DFT results

formula; symmetry; system; theory; remark; result
W(110)/amorphous Al2O3/W(110) stack; -; "W atom (bonded to 1 O at 2.10 Å and 8 W at 2.62 to 3.15 Å; in the electrode's outer plane) in a stack"; DFT-r2SCAN; "one small model of the interface; the stack has a lower, rebuilt form"; ground-state Bader charge of W 0.20 e
niobium diboride; No. 191; W_Nb defect; DFT-r2SCAN; -; "W Bader charge 1.08 e; W magnetic moment 0 μ_B; trace of the relaxation volume tensor -1.7 Å3; shortest W-B interatomic distance 2.43 Å; shortest W-Nb interatomic distance 3.10 Å"
an extra W atom in amorphous Ru46W28N26; -; relaxed from the largest voids, mean over sites; DFT-r2SCAN; a learned potential made the glass; "Bader partial charge of tungsten at rest, not at the saddle point 1.42 e; atoms-in-molecules (AIM) volume of W at its stable site 12.7 Å3; magnetic moment of W at rest 0 μ_B; nearest-neighbour distance from W at its equilibrium position 2.01 Å"